When cubic Ti3NbN4 (Pm-3m, No. 221) is calculated with phonons alone in r2SCAN, at 300 K, the electron λ_mfp (300 K, r2SCAN, any SOC correction applied) is 2.3 nm and the intrinsic (phonon-limited) resistivity ρe-ph at T = 300 K (r²SCAN plus SOC correction, if any) is 25.77 uOhm cm.

We ran the Boltzmann equation for a metal (on r2SCAN's electron-phonon coupling, with PBEsol's spin-orbit correction) on ZrPdSb (Pnma) and found that its electron λ_mfp (300 K, r2SCAN, any SOC correction applied) is 3.5 nm, its intrinsic (phonon-limited) resistivity ρe-ph at T = 300 K (r²SCAN plus SOC correction, if any) is 85.47 uOhm cm, its r2SCAN resistivity of a square wire of width 8 nm at 300 K, including any spin-orbit correction is 83.9 uOhm cm, its r2SCAN Drude scattering time τ of electrons at 300 K, including any SOC correction is 9.6 fs, its ratio of the resistivity along the least conductive direction to that along the most conductive is 2.05 and its electrical resistivity due to phonon scattering at 300 K along the least resistive direction is 63.48 uOhm cm.

We ran phonons alone in r2SCAN, at 300 K on hexagonal Ba3Ga2Al3 (P63/mmc, No. 194) and found that its electron λ_mfp (300 K, r2SCAN, any SOC correction applied) is 3.6 nm and its intrinsic (phonon-limited) resistivity ρe-ph at T = 300 K (r²SCAN plus SOC correction, if any) is 95.67 uOhm cm.

We ran phonons alone in r2SCAN, at 300 K on Sr2Ga (C2/m) and found that its electron λ_mfp (300 K, r2SCAN, any SOC correction applied) is 6.5 nm and its intrinsic (phonon-limited) resistivity ρe-ph at T = 300 K (r²SCAN plus SOC correction, if any) is 72.67 uOhm cm.

We ran the Boltzmann equation for a metal (on r2SCAN's electron-phonon coupling, with PBEsol's spin-orbit correction) on hexagonal Zr6PdBi2 (P-62m, No. 189) and found that its electron λ_mfp (300 K, r2SCAN, any SOC correction applied) is 3.8 nm, its intrinsic (phonon-limited) resistivity ρe-ph at T = 300 K (r²SCAN plus SOC correction, if any) is 53.16 uOhm cm, its r2SCAN resistivity of a square wire of width 8 nm at 300 K, including any spin-orbit correction is 27.1 uOhm cm, its r2SCAN Drude scattering time τ of electrons at 300 K, including any SOC correction is 9.3 fs, its ratio of the resistivity along the least conductive direction to that along the most conductive is 6.78 and its electrical resistivity due to phonon scattering at 300 K along the least resistive direction is 22.94 uOhm cm.

When SrGe2 (P-3m1) is calculated with phonons alone in r2SCAN, at 300 K, the electron λ_mfp (300 K, r2SCAN, any SOC correction applied) is 28.5 nm and the intrinsic (phonon-limited) resistivity ρe-ph at T = 300 K (r²SCAN plus SOC correction, if any) is 56.20 uOhm cm.

We ran phonons alone in r2SCAN, at 300 K on hexagonal NbS (P-6m2, No. 187) and found that its electron λ_mfp (300 K, r2SCAN, any SOC correction applied) is 4.6 nm and its intrinsic (phonon-limited) resistivity ρe-ph at T = 300 K (r²SCAN plus SOC correction, if any) is 18.49 uOhm cm.

We ran phonons alone in r2SCAN, at 300 K on Sc5Ga2O2 (Imma) and found that its electron λ_mfp (300 K, r2SCAN, any SOC correction applied) is 2.8 nm and its intrinsic (phonon-limited) resistivity ρe-ph at T = 300 K (r²SCAN plus SOC correction, if any) is 125.65 uOhm cm.

When rhombohedral Zr4C3N (R-3m, No. 166) is calculated with phonons alone in r2SCAN, at 300 K, the electron λ_mfp (300 K, r2SCAN, any SOC correction applied) is 16.3 nm and the intrinsic (phonon-limited) resistivity ρ at 300 K is 14.06 uOhm cm.

We ran the Boltzmann equation for a metal (on r2SCAN's electron-phonon coupling, with PBEsol's spin-orbit correction) on Sc4GeTe3 (I4/mmm) and found that its electron λ_mfp (300 K, r2SCAN, any SOC correction applied) is 6.3 nm, its intrinsic (phonon-limited) resistivity ρe-ph at T = 300 K (r²SCAN plus SOC correction, if any) is 32.51 uOhm cm, its r2SCAN resistivity of a square wire of width 8 nm at 300 K, including any spin-orbit correction is 38.5 uOhm cm, its r2SCAN Drude scattering time τ of electrons at 300 K, including any SOC correction is 11.8 fs, its ratio of the resistivity along the least conductive direction to that along the most conductive is 2.10 and its electrical resistivity due to phonon scattering at 300 K along the least resistive direction is 26.82 uOhm cm.

When tetragonal CaAg4Ga2 (P42/mnm, No. 136) is calculated with phonons alone in r2SCAN, at 300 K, the electron λ_mfp (300 K, r2SCAN, any SOC correction applied) is 9.5 nm and the intrinsic (phonon-limited) resistivity ρe-ph at T = 300 K (r²SCAN plus SOC correction, if any) is 16.33 uOhm cm.

We ran phonons alone in r2SCAN, at 300 K on cubic YPd3S4 (Pm-3n, No. 223) and found that its electron λ_mfp (300 K, r2SCAN, any SOC correction applied) is 4.1 nm and its intrinsic (phonon-limited) resistivity ρ at 300 K is 92.17 uOhm cm.

When orthorhombic Ca3Ni3Al (Cmcm, No. 63) is calculated with phonons alone in r2SCAN, at 300 K, the electron λ_mfp (300 K, r2SCAN, any SOC correction applied) is 9.4 nm and the intrinsic (phonon-limited) resistivity ρe-ph at T = 300 K (r²SCAN plus SOC correction, if any) is 21.21 uOhm cm.

We ran phonons alone in r2SCAN, at 300 K on monoclinic Sc3Se2S2 (C2/m, No. 12) and found that its electron λ_mfp (300 K, r2SCAN, any SOC correction applied) is 8.8 nm and its intrinsic (phonon-limited) resistivity ρ at 300 K is 32.77 uOhm cm.

When monoclinic La4B2N5 (C2/m, No. 12) is calculated with phonons alone in r2SCAN, at 300 K, the electron λ_mfp (300 K, r2SCAN, any SOC correction applied) is 10.0 nm and the intrinsic (phonon-limited) resistivity ρ at 300 K is 57.64 uOhm cm.

When cubic LiPt7 (Fm-3m, No. 225) is calculated with the Boltzmann equation for a metal (on r2SCAN's electron-phonon coupling, with PBEsol's spin-orbit correction), the electron λ_mfp (300 K, r2SCAN, any SOC correction applied) is 5.0 nm, the intrinsic (phonon-limited) resistivity ρe-ph at T = 300 K (r²SCAN plus SOC correction, if any) is 15.67 uOhm cm, the r2SCAN resistivity of a square wire of width 8 nm at 300 K, including any spin-orbit correction is 24.4 uOhm cm, the τ_Drude(300 K) is 9.2 fs, the ratio of worst-direction to best-direction resistivity in r2SCAN, after any SOC correction is 1.00 and the lowest principal value of ρe-ph at 300 K from r2SCAN with any correction for spin-orbit interaction is 15.67 uOhm cm.

We ran the Boltzmann equation for a metal (on r2SCAN's electron-phonon coupling, with PBEsol's spin-orbit correction) on orthorhombic Hf3SiN (Cmcm, No. 63) and found that its electron λ_mfp (300 K, r2SCAN, any SOC correction applied) is 6.5 nm, its intrinsic (phonon-limited) resistivity ρ at 300 K is 31.58 uOhm cm, its r2SCAN resistivity of a square wire of width 8 nm at 300 K, including any spin-orbit correction is 25.5 uOhm cm, its r2SCAN Drude scattering time τ of electrons at 300 K, including any SOC correction is 13.4 fs, its ratio of worst-direction to best-direction resistivity in r2SCAN, after any SOC correction is 3.68 and its lowest principal value of ρe-ph at 300 K from r2SCAN with any correction for spin-orbit interaction is 17.74 uOhm cm.

We ran phonons alone in r2SCAN, at 300 K on monoclinic Zr6N5 (C2/m, No. 12) and found that its electron λ_mfp (300 K, r2SCAN, any SOC correction applied) is 4.2 nm and its intrinsic (phonon-limited) resistivity ρ at 300 K is 42.48 uOhm cm.

When ScHf4N4 (I4/m) is calculated with the Boltzmann equation for a metal (on r2SCAN's electron-phonon coupling, with PBEsol's spin-orbit correction), the electron λ_mfp (300 K, r2SCAN, any SOC correction applied) is 5.4 nm, the intrinsic (phonon-limited) resistivity ρe-ph at T = 300 K (r²SCAN plus SOC correction, if any) is 33.40 uOhm cm, the r2SCAN resistivity of a square wire of width 8 nm at 300 K, including any spin-orbit correction is 41.3 uOhm cm, the r2SCAN Drude scattering time τ of electrons at 300 K, including any SOC correction is 8.8 fs, the ratio of worst-direction to best-direction resistivity in r2SCAN, after any SOC correction is 1.39 and the lowest principal value of ρe-ph at 300 K from r2SCAN with any correction for spin-orbit interaction is 27.16 uOhm cm.

When BiSc3Te2 (Immm) is calculated with the Boltzmann equation for a metal (on r2SCAN's electron-phonon coupling, with PBEsol's spin-orbit correction), the electron λ_mfp (300 K, r2SCAN, any SOC correction applied) is 3.7 nm, the intrinsic (phonon-limited) resistivity ρe-ph at T = 300 K (r²SCAN plus SOC correction, if any) is 43.04 uOhm cm, the r2SCAN resistivity of a square wire of width 8 nm at 300 K, including any spin-orbit correction is 50.4 uOhm cm, the r2SCAN Drude scattering time τ of electrons at 300 K, including any SOC correction is 6.8 fs, the ratio of the resistivity along the least conductive direction to that along the most conductive is 1.14 and the electrical resistivity due to phonon scattering at 300 K along the least resistive direction is 40.65 uOhm cm.

We ran phonons alone in r2SCAN, at 300 K on La3V2N6 (I4/mmm) and found that its electron λ_mfp (300 K, r2SCAN, any SOC correction applied) is 4.9 nm and its intrinsic (phonon-limited) resistivity ρ at 300 K is 73.85 uOhm cm.

We ran the Boltzmann equation for a metal (on r2SCAN's electron-phonon coupling, with PBEsol's spin-orbit correction) on rhombohedral Li5Sn2 (R-3m, No. 166) and found that its electron λ_mfp (300 K, r2SCAN, any SOC correction applied) is 14.6 nm, its intrinsic (phonon-limited) resistivity ρe-ph at T = 300 K (r²SCAN plus SOC correction, if any) is 17.83 uOhm cm, its r2SCAN resistivity of a square wire of width 8 nm at 300 K, including any spin-orbit correction is 45.3 uOhm cm, its τ_Drude(300 K) is 15.8 fs, its ratio of worst-direction to best-direction resistivity in r2SCAN, after any SOC correction is 1.31 and its lowest principal value of ρe-ph at 300 K from r2SCAN with any correction for spin-orbit interaction is 16.42 uOhm cm.

We ran the Boltzmann equation for a metal (on r2SCAN's electron-phonon coupling, with PBEsol's spin-orbit correction) on tetragonal CaSc2Pt3 (P4/mmm, No. 123) and found that its electron λ_mfp (300 K, r2SCAN, any SOC correction applied) is 9.8 nm, its intrinsic (phonon-limited) resistivity ρe-ph at T = 300 K (r²SCAN plus SOC correction, if any) is 11.50 uOhm cm, its r2SCAN resistivity of a square wire of width 8 nm at 300 K, including any spin-orbit correction is 15.2 uOhm cm, its τ_Drude(300 K) is 11.5 fs, its ratio of worst-direction to best-direction resistivity in r2SCAN, after any SOC correction is 1.10 and its lowest principal value of ρe-ph at 300 K from r2SCAN with any correction for spin-orbit interaction is 11.15 uOhm cm.

We ran the Boltzmann equation for a metal (on r2SCAN's electron-phonon coupling, with PBEsol's spin-orbit correction) on cubic MgPt7 (Fm-3m, No. 225) and found that its electron λ_mfp (300 K, r2SCAN, any SOC correction applied) is 5.4 nm, its intrinsic (phonon-limited) resistivity ρ at 300 K is 16.64 uOhm cm, its r2SCAN resistivity of a square wire of width 8 nm at 300 K, including any spin-orbit correction is 26.6 uOhm cm, its r2SCAN Drude scattering time τ of electrons at 300 K, including any SOC correction is 9.1 fs, its ratio of worst-direction to best-direction resistivity in r2SCAN, after any SOC correction is 1.00 and its lowest principal value of ρe-ph at 300 K from r2SCAN with any correction for spin-orbit interaction is 16.64 uOhm cm.